{"formula": "a-InGaZnO4 (low density, 4.75 g/cc)", "case": "Zn atom (bonded to 3 O; 3.28 Å from the defect) at an O vacancy (charge +2; the missing O was bonded to 1 In and 2 Ga; nearest metals In at 2.5 Å, Ga at 2.6 Å, Ga at 2.8 Å, Zn at 3.3 Å and Zn at 3.3 Å)", "xc": "HSE06 on r2SCAN geometries", "remark": "such values missed their lab check; a learned potential made the glass", "⁶⁷Zn quadrupole coupling C_Q (eQV_zz/h) [MHz]": 51.9}